First-principles data

YSc3AlInAs6 [Pmm2], neutral As vacancy (site 3 of 6), 24-atom cell | DFT (PBEsol) | electronic DOS in a window of about ±0.4 eV centered on the Fermi energy: 0.354 states/eV per atom
rhombohedral NaBiF₄ [R3̄m], (112̄0) slab, 4.0 Å thick | r2SCAN meta-GGA | average nearest-neighbour interatomic distance: 2.197 angstrom | slab thickness between the outermost nuclei: 1.885 angstrom | minimum nearest-neighbour distance: 2.172 angstrom
trigonal ZnI₂O₆ [P3] | PBEsol+D3 (remark: doubtful) | hole effective mass (harmonic mean over directions): 1.889 mₑ
trigonal HfNbAlC [P3̄m1], (101̄0) slab, 11.1 Å thick | DFT (PBE) | average nearest-neighbour interatomic distance: 2.348 angstrom | slab thickness between the outermost nuclei: 9.847 angstrom | minimum nearest-neighbour distance: 2.130 angstrom
TiNbO4 [Cmmm], (010) surface, 3.4 Å film | vdW-DF-C09 | electronic DOS in a window of about ±0.2 eV centered on the Fermi energy: 0.480 states/eV per atom
tetragonal KCuH₃ [I4/mcm], neutral H-site vacancy (1-fold site), calculated in a cell of 30 atoms | r2SCAN meta-GGA | mean outward displacement of first-shell atoms from the defect site: 0.352 angstrom | largest atomic shift in the host crystal: 0.479 angstrom
Be2Zn4S3Se3 [Cm] | DFT (PBE) (remark: doubtful) | hole effective mass (harmonic mean over directions): 0.400 mₑ
scheelite ZrGeO₄, (001) slab, 10.5 Å thick | WC | electron affinity: 3.58 eV
tetragonal ordered Si₁.₅Ge₀.₅C [I4̄m2] | MACE-MPA-0 (machine-learned potential) | cell volume per atom: 13.3 A^3/atom
tetragonal La₂Ni₂In [P4/mbm] | r2SCAN meta-GGA | electronic DOS in a window of about ±0.2 eV centered on the Fermi energy: 0.623 states/eV per atom
tetragonal WCoCuAl [P4mm], (110) slab, 7.9 Å thick | DFT (PBEsol) | average nearest-neighbour interatomic distance: 2.441 angstrom | slab thickness between the outermost nuclei: 6.420 angstrom | minimum nearest-neighbour distance: 2.360 angstrom
orthorhombic HfWTi₂O₈ [Cmm2], Bi substitutional on Ti (site 2 of 2), 1 in every 4 substituted | DFT (PBE) | cell parameter a: 6.807 angstrom | unit cell dimension b: 6.817 angstrom | cell parameter along the c axis: 6.293 angstrom | ⟨d⟩ from the doped site to its 6 NNs: 2.298 angstrom | volume change per atom: 5.957 %